WSTe (Pm), atomically thin sheet, 1 ML / PBE+D3(BJ) / cleavage energy Ecl 0.52 J/m^2
ilmenite-type ZnSnO3, (0001) face, thickness t = 9.5 Å / GGA-PBE / E_vac − E_CBM 4.92 eV
SrCaTi2O6 (I-42m) / GGA-PBE / unit cell dimension a 5.474 Å / lattice constant c 7.882 Å
Mg3Sc (Pm-3m) / r2SCAN meta-GGA / calculated energy gap 0.00 eV
TiVS4 (P-3m1), neutral V vacancy, under -2.4% of biaxial strain in the (0001) plane, 24-atom cell, from the pure elements / r2SCAN+rVV10 (remark: doubtful: it includes the strain energy of another functional's geometry) / formation energy E_f 5.15 eV
Mg2CdZnO4 (P4mm), (110) surface, 11.0 Å film / GGA-PBEsol / ionization energy 4.69 eV
NaZnP (P4/nmm), (1 0 0) face, thickness t = 6.0 Å / PBE+D3 / calculated direct band gap 0.471 eV
W3MoS4Te4 (Pm), Br substituting for S (site 2 of 4), 1 in 8 / r2SCAN+D3(BJ) / substitutional energy 0.90 eV
NbFeZn2 (P4/mmm) / GGA-PBE / magnetic moment 0.61 Bohr magnetons per atom
ordered MoS1.5Te0.5 (P3m1), neutral missing Mo atom (VMo) (next to 3 S and 3 Te), 24-atom cell, μi = μi(pure element) / rev-vdW-DF2 / formation energy E_f 3.75 eV
ordered Al1.5Ga0.5O3 (Cm), Ge-for-Ga substitution (GeGa), site fraction 1/4 / PBE+D3(BJ) / cell spin magnetic moment 0.926 Bohr magnetons / largest on-site spin moment 0.318 Bohr magnetons
Hf2ZrTa3N6 (P3m1), S-for-N substitution (SN) (site 6 of 6), site fraction 1/24 / r2SCAN meta-GGA / unit cell dimension a 3.057 Å / lattice constant c 16.82 Å / ⟨d⟩ from the doped site to its 6 NNs 2.385 Å / change in average atomic volume 2.017 %